{"compound": "LuCo4B", "space_group": "P6/mmm", "method": "DFT-LDA", "density of electronic states g(E) within roughly 0.4 eV on either side of the Fermi level [states/eV per atom]": 1.199, "spin polarization near the Fermi level [%]": -41.03, "highest spin moment of any atom [μ_B]": 1.371}
{"compound": "alpha-AgF2", "space_group": "Pbca", "method": "LDA (VWN)", "density of electronic states g(E) within roughly 0.4 eV on either side of the Fermi level [states/eV per atom]": 0.559}
{"compound": "Ti₄Hf₃N₇", "space_group": "R-3m, rhombohedral", "system": "+1.6% biaxial strain in the (0001) plane, other dimensions held", "method": "DFT (PBE)", "density of electronic states g(E) within roughly 0.4 eV on either side of the Fermi level [states/eV per atom]": 0.401, "total energy per atom referenced to zero strain [meV atom⁻¹]": 9.744, "average in-plane normal stress (+ tensile, − compressive) [GPa]": 9.211}
{"compound": "Fe₅B₂Si", "space_group": "I4/mcm, tetragonal", "system": "-0.75% uniaxial strain along [001]", "method": "DFT (PBEsol)", "density of electronic states g(E) within roughly 0.4 eV on either side of the Fermi level [states/eV per atom]": 0.880, "spin polarization near the Fermi level [%]": -40.40, "highest spin moment of any atom [μ_B]": 2.094}
{"compound": "Ti₆CN₅", "space_group": "C2/m, monoclinic", "method": "DFT (PBE)", "density of electronic states g(E) within roughly 0.4 eV on either side of the Fermi level [states/eV per atom]": 0.364}
{"compound": "Mo₃TiSe₄Te₄", "space_group": "Pm, monoclinic", "system": "-1.2% biaxial strain in the (001) plane", "method": "rev-vdW-DF2", "density of electronic states g(E) within roughly 0.4 eV on either side of the Fermi level [states/eV per atom]": 0.503, "total energy per atom referenced to zero strain [meV atom⁻¹]": 3.365, "average in-plane normal stress (+ tensile, − compressive) [GPa]": -1.813}
{"compound": "MoNbCN", "space_group": "P3m1, trigonal", "system": "P3m1 order with 62% unlike pairs", "method": "DFT (PBEsol)", "density of electronic states g(E) within roughly 0.4 eV on either side of the Fermi level [states/eV per atom]": 0.367}
{"compound": "In₄AgNi₆Pd", "space_group": "Pmm2, orthorhombic", "method": "DFT (PBEsol)", "density of electronic states g(E) within roughly 0.4 eV on either side of the Fermi level [states/eV per atom]": 0.760}